DFT results

[DFT-LDA] ZnBi2O6(11-20) surface (P-31m), 10.9 Å film (remark: doubtful: it includes the strain energy of another functional's geometry): specific surface energy = 1.04 J/m^2
[GW (G0W0 from r²SCAN)] BeAs2 (P21/c), neutral As interstitial, 48-atom cell: theoretical largest energy gap near the Fermi level = 0.843 eV, theoretical HOMO-LUMO gap = 0.843 eV
[PET-OMat-S (machine-learned potential)] TaNbCoSi2 (Imm2): cell volume per atom = 14.2 Å³/atom
[HSE06 hybrid DFT] PdAl, (110) film, about 10 Å thick, with In for the outermost Al (remark: doubtful): density of states within about 0.2 eV of the Fermi energy = 0.351 states/eV per atom
[r2SCAN meta-GGA] Ba2Pd6AlB (C2/m), neutral H at an interstitial site (H_i), 30-atom cell: largest displacement of a host atom = 0.076 Å
[r2SCAN meta-GGA] half-Heusler MnRhSb(110) surface, 8.5 Å film: net magnetization = 1.37 μB/atom
[r2SCAN meta-GGA] In3BiTe4 (Pmmn), Pb-on-In substitution (PbIn) (site 2 of 2), 1 in 12: substitution energy = -0.15 eV
[DFT (PBEsol)] NbRu3(0001) surface (P6_3/mmc), 6.5 Å film: work function φ = 4.70 eV
[r2SCAN meta-GGA] FeGa4 (Im-3m), neutral Fe-on-Ga antisite defect (FeGa), 25-atom cell: density of states within about 0.4 eV of the Fermi energy = 0.350 states/eV per atom, spin polarization ratio near the Fermi energy = 51.67 %, net spin magnetic moment per cell = 8.455 μ_B, maximum local spin moment = 2.125 μ_B
[r²SCAN+rVV10] TlMnSbI6 (P312): electron band mass = 1.29 m_e
[PET-OMat-S+D3(BJ) (machine-learned potential)] zirconium disulphide (ZrS2) (R-3m), nanosheet, 1 layer: cleavage energy E_cl = 0.39 J/m^2
[DFT-LDA] Ir2Rh (P-3m1), (0001) surface, 6.6 Å film: theoretical band gap = 0.00 eV
[r2SCAN meta-GGA] Hf2Al2Si2C5 (R3m), neutral Al-on-Hf antisite defect (AlHf) (6-fold site), 44-atom cell: average nearest-neighbor outward relaxation at the defect site = -0.038 Å, largest displacement of a host atom = 0.051 Å
[HSE06 hybrid DFT] PtZn3, thin (100)-oriented layer, about 8 Å thick, with Co for the outermost Pt (remark: doubtful): density of states within about 0.2 eV of the Fermi energy = 0.199 states/eV per atom, spin polarization ratio near the Fermi energy = -0.91 %, maximum local spin moment = 1.990 μ_B
[r2SCAN meta-GGA] Hf5Ti2C7 (C2/m), P-on-C substitution (PC) (site 2 of 4), 1 in 21: substitution energy = 0.74 eV
[HSE06 hybrid DFT] Li2SrAg2P2(10-11) surface (R-3m), 11.0 Å film: theoretical minimum direct band gap = 0.882 eV
[r2SCAN meta-GGA] HMnCl3, nanosheet: electron affinity (EA) = 3.55 eV
[optB86b-vdW] Mg6CoSn2 (P-62m): density of states within about 0.4 eV of the Fermi energy = 0.490 states/eV per atom
[r2SCAN meta-GGA] BaSrPtZn(11-20) surface (R3m), 6.7 Å film: density of states within about 0.2 eV of the Fermi energy = 0.642 states/eV per atom
[GFN1-xTB (tight binding)] Al5NP4 (Imm2): bulk modulus B_0 = 72 GPa
[HSE06 hybrid DFT] BaLa2Te4 (Cmcm), As substituting for Te (next to 2 Ba and 2 La), 1 in 16: substitution energy = 2.08 eV
[r2SCAN meta-GGA] ordered Ga0.5Al0.5As0.5Sb0.5 (Pmm2): density of states within about 0.4 eV of the Fermi energy = 0.386 states/eV per atom
[HSE06 hybrid DFT] LaSc2Ni(110) surface (P4/mmm), 9.2 Å film: work function φ = 3.08 eV
[rVV10] ordered Zr0.5Ti0.5Te2 (P2/m), Cu-on-Ti substitution (CuTi), 1 in 4: substitution energy = 2.81 eV
[r2SCAN meta-GGA] Ru3CoRh2Al6 (Cmmm): density of states within about 0.4 eV of the Fermi energy = 0.445 states/eV per atom, G_H = 124.6 GPa, E_Hill = 312.7 GPa, ΔE_mix vs. P4/mmm RuCoAl2 and P4/mmm RuRhAl2 = 7.117 meV/atom, ν (Hill average) = 0.255, aggregate compressional wave velocity V_P = 6.970 km s⁻¹
[DFT (PBEsol)] Zr5Si4 (P6_3/mcm), In-on-Si substitution (InSi) (13-fold site), 1 in 16: density of states within about 0.4 eV of the Fermi energy = 0.570 states/eV per atom
[PET-OMat-S (machine-learned potential)] Pd3Al (P4/mbm), neutral missing Pd atom (VPd) (site 2 of 3), 32-atom cell, Al-rich (remark: doubtful: a label or description may not fit the structure that was computed): ΔE_f = 0.53 eV
[SCAN+rVV10] Rb2NaHoF6 (Fm-3m), K substituting for Rb, 1 in 6: net spin magnetic moment per cell = 12 μ_B, maximum local spin moment = 3.941 μ_B
[PET-OMat-S (machine-learned potential)] nickel monosilicide (NiSi) (Pmmn): formation energy from the elements = -0.45 eV atom⁻¹ [measured: NiSi (Pnma): formation enthalpy -20.6 kcal/mol (298 K)]
[DFT-LDA] Ti2Pd2AlSb (I-42d) (remark: doubtful: it includes the strain energy of another functional's geometry): formation energy from the elements = -0.59 eV atom⁻¹
[DFT (PBEsol)] Ba2HgIn (Immm): bulk modulus B_0 = 27 GPa
[rVV10] In2SiS3 (P-1), nanosheet, 2 layers: theoretical minimum direct band gap = 1.947 eV